First-principles data

The vacancy–S complex (Vac_N–S_N) in gallium nitride (charge +1, spin 1/2, about C1 symmetry, nucleus: Ga with 3 N at 1.95 to 1.96 Å and 1 Ga at 2.62 Å, 3.27 Å from the atom with the most spin) was studied in PBEsol on HSE06 geometries (remark: the isotropic part lacks core polarization), where its isotropic ⁶⁹Ga hyperfine coupling a equals 399 MHz and its axial ⁶⁹Ga hyperfine coupling b (A∥ = a + 2b) equals 23.7 MHz.